{"formula": "Zr₂PtSe₂S₄", "case": "two-dimensional structure", "xc": "SevenNet-0 (machine-learned potential)", "ΔE_mix vs. isostructural 2D Zr₃Se₂S₄ and 2D Pt₃Se₂S₄ [meV atom⁻¹]": 74.55}
{"formula": "ZrPt₂Se₂S₄", "case": "two-dimensional structure", "xc": "MS2", "remark": "doubtful: it includes the strain energy of another functional's geometry", "ΔE_mix vs. isostructural 2D Zr₃Se₂S₄ and 2D Pt₃Se₂S₄ [meV atom⁻¹]": 54.47}